H4SY2 in R-3m, rhombohedral / vdW-DF-cx / volume 11.6 Å³ per atom
IrRu7 in P-6m2, hexagonal / vdW-DF2 / volume 15.0 Å³ per atom